CoNiGeSi (0 0 1) in P21/m, 17.6 Å thick by LDA -> electronic DOS in a window of about ±0.2 eV centered on the Fermi energy 0.537 states/eV per atom
Cu3Sn, (0001) film, about 8 Å thick by r2SCAN -> electronic DOS in a window of about ±0.2 eV centered on the Fermi energy 0.269 states/eV per atom
SrPd2P2 (1 0 0) in I4/mmm, 6.3 Å thick by PBEsol (remark: doubtful) -> electronic DOS in a window of about ±0.2 eV centered on the Fermi energy 0.461 states/eV per atom
TiNbO4 in I-4m2 by PBEsol -> electronic DOS in a window of about ±0.2 eV centered on the Fermi energy 0.584 states/eV per atom, spin polarization P close to the Fermi level 71.45 %, maximum site-projected spin moment 0.531 Bohr magnetons
ordered PtGe0.5Si0.5, (100) film, ~8 Å slab cut parallel to {110} of the tetragonal parent structure, with Sn occupying the outermost Ge sites by PW91 -> electronic DOS in a window of about ±0.2 eV centered on the Fermi energy 0.364 states/eV per atom
Fe2CoO3, (001) film, thickness ≈ 13 Å by LDA -> electronic DOS in a window of about ±0.2 eV centered on the Fermi energy 0.852 states/eV per atom, spin polarization P close to the Fermi level -60.54 %, maximum site-projected spin moment 3.490 Bohr magnetons
LuAuSn, (110) film, about 7 Å thick, with Hg for the outermost Au by PBE -> electronic DOS in a window of about ±0.2 eV centered on the Fermi energy 0.554 states/eV per atom
TaNbN2 in Pmm2, (010) surface, 10.3 Å film by PBEsol -> electronic DOS in a window of about ±0.2 eV centered on the Fermi energy 0.410 states/eV per atom
Nb2WMo2 (0001) in R-3m, 13.8 Å thick by r2SCAN -> electronic DOS in a window of about ±0.2 eV centered on the Fermi energy 0.699 states/eV per atom
manganese disulfide (MnS2) in Pa-3, (0 0 1) surface, 5.4 Å thick by PBEsol -> electronic DOS in a window of about ±0.2 eV centered on the Fermi energy 0.297 states/eV per atom, spin polarization P close to the Fermi level -93.41 %, maximum site-projected spin moment 2.650 Bohr magnetons
PtPdSi2 in Pmn21 by PBE -> electronic DOS in a window of about ±0.2 eV centered on the Fermi energy 0.273 states/eV per atom
HfZrTiN3 (0 1 0) in Imm2, 8.9 Å thick by PBEsol -> electronic DOS in a window of about ±0.2 eV centered on the Fermi energy 0.448 states/eV per atom
TiWGe2Si2 in F222 by PBEsol -> electronic DOS in a window of about ±0.2 eV centered on the Fermi energy 0.396 states/eV per atom
CoCu2Ti in P4mm by r2SCAN (remark: doubtful) -> electronic DOS in a window of about ±0.2 eV centered on the Fermi energy 0.520 states/eV per atom
R8 germanium in R-3 by PBE -> electronic DOS in a window of about ±0.2 eV centered on the Fermi energy 0.140 states/eV per atom
Ti3Sn2Sb2 (1 1 0) in C2/m, 8.0 Å thick by PBEsol -> electronic DOS in a window of about ±0.2 eV centered on the Fermi energy 0.944 states/eV per atom